{"compound": "(110) surface of silicon covered by hydrogen atoms", "system": "band of the Si-H stretch of SiH bonded to three Si (2 modes per cell) at the reacting site before the step H* + H* → H2(g) (at two bonded surface atoms (Si-H and Si-H)), 1.3 nm² per periodic cell", "method": "r2SCAN+rVV10", "harmonic wavenumber of the band's lowest mode [cm-1]": 2142, "harmonic wavenumber of the band's highest mode [cm-1]": 2147, "harmonic wavenumber (as seen by a field normal to the surface) [cm-1]": 2147, "harmonic wavenumber (as seen by a field parallel to the surface) [cm-1]": 2142}
{"compound": "α-cristobalite SiO2(101) with 4.9 single silanols per nm²", "system": "band of the bend of OH bonded to Hf and Si (mixed with the bend of OH bonded to Si; motion of the slab's own bonds; the higher in wavenumber of 2 such; 2 modes per cell) at the reacting site before the step Hf-O-H* + HfCl4 → Hf-O-HfCl3* + HCl (earlier: HfCl4 binds at O-H and loses Cl as HCl, then H2O replaces the grafted group's Cl with OH, releasing HCl (three times)), 1.6 nm² cell", "method": "r2SCAN+rVV10", "remark": "such values missed their lab check in r2SCAN+rVV10", "harmonic wavenumber of the band's lowest mode [cm-1]": 996, "harmonic wavenumber of the band's highest mode [cm-1]": 1015, "harmonic wavenumber (as seen by a field normal to the surface) [cm-1]": 996, "harmonic wavenumber (as seen by a field parallel to the surface) [cm-1]": 1005}
{"compound": "β-Si3N4(0001) with 6.0 NH2 and 6.0 NH per nm²", "system": "band of the antisymmetric deformation of CH3 bonded to Si (4 modes per cell) at the reacting site after the step N-H* + SiMe2(NMe2)2 → N-SiMe2(NMe2)* + HNMe2, 1.5 nm² cell", "method": "r2SCAN+rVV10", "remark": "such values missed their lab check in r2SCAN+rVV10; the product may have lower forms", "harmonic wavenumber of the band's lowest mode [cm-1]": 1439, "harmonic wavenumber of the band's highest mode [cm-1]": 1464}